Calculated properties

| Formula | Symmetry | Method | Lattice constant a [Å] | Lattice constant c [Å] | Density [g/cm³] | Mean distance to the nearest neighbour [Å] |
|---|---|---|---|---|---|---|
| tetragonal LaYN2 | P4/mmm | DFT (r2SCAN) | 3.619 | 5.113 | 6.343 | 2.556 |